Simulation summary

ordered Ge₀.₅Si₂.₅N₄ in Pm, -3% biaxial strain in the (001) plane | GFN1-xTB (tight binding) | effective mass of electrons: 0.78 m_0
Ga4P2AsSb in P-42m | PBEsol (remark: doubtful: the gap is so narrow that the bands may be inverted) | effective mass of electrons: 0.04 m_0
ordered TlInI₀.₅Cl₀.₅Br in P4mm | PBE | effective mass of electrons: 0.20 m_0
calcium sulfate in F4̄3m, at 1 GPa | SCAN (remark: doubtful: the differences between the cells may be largely numerical noise or rounding) | effective mass of electrons: 0.72 m_0
ordered K₀.₅Na₀.₅H₂N in Pm, at 3 GPa | r2SCAN | effective mass of electrons: 0.43 m_0
Al₂CaO₆Zr in R32 | PBE (remark: doubtful) | effective mass of electrons: 1.41 m_0
C₆Si₅Sn in R3, +0.8% biaxial strain in the (0001) plane | PBEsol | effective mass of electrons: 0.39 m_0
Na2MgMn3O8 in R-3m | LDA+U | effective mass of electrons: 0.99 m_0
SnPtS2Se2 in P2/m | PBE+D3(BJ) (remark: doubtful: the gap is so narrow that the bands may be inverted) | effective mass of electrons: 0.63 m_0
HfZrO4 in P21212 | PBEsol | effective mass of electrons: 1.40 m_0
hexagonal gallium nitride | PBEsol | effective mass of electrons: 0.17 m_0 [observed: electron mass 0.2 m_e (wurtzite, at band edge)]
AsB₂GaN₂ in Cm, +1.2% biaxial strain in the (001) plane | LDA | effective mass of electrons: 0.35 m_0
rock-salt rubidium hydride, +1.5% biaxial strain in the (001) plane, other dimensions held | r2SCAN (remark: doubtful: the differences between the cells may be largely numerical noise or rounding) | effective mass of electrons: 0.48 m_0
WMoS2Te2 in Cm, +0.75% biaxial strain in the (100) plane | rev-vdW-DF2 | effective mass of electrons: 0.55 m_0
MgZn2O3 in C2/m, +1.6% uniaxial strain along [100], other dimensions held | LDA | effective mass of electrons: 0.24 m_0
Ge3CO8 in C2 | RPBE | effective mass of electrons: 0.54 m_0
Sr2SnTiO6 in Fm-3m | PBEsol (remark: doubtful) | effective mass of electrons: 3.02 m_0
Cs2PbSnCl6 in P4/m, -3% uniaxial strain along [110] | PBEsol | effective mass of electrons: 0.23 m_0
ordered W₀.₅Mo₀.₅O₃ in Pmn2₁, +2% biaxial strain in the (010) plane, other dimensions held | r2SCAN+rVV10 | effective mass of electrons: 1.06 m_0
HgMgTe₃Zn in Imm2, -1% uniaxial strain along [010] | LDA | effective mass of electrons: 0.06 m_0
Al₂GaN₃ in P3m1, +1.5% biaxial strain in the (10-10) plane, other dimensions held | PBEsol | effective mass of electrons: 0.23 m_0
Al₂GaN₄Y in C2/m | LAK (remark: doubtful: it relaxed to a cell whose proportions differ from the given one's by over 8%) | effective mass of electrons: 0.28 m_0
ordered BaHf₀.₅Zr₀.₅O₃ in P4/mmm, -0.8% biaxial strain in the (110) plane | PBE | effective mass of electrons: 0.51 m_0
Al₂GaP₃ in P3m1 | PBEsol+D3 | effective mass of electrons: 0.32 m_0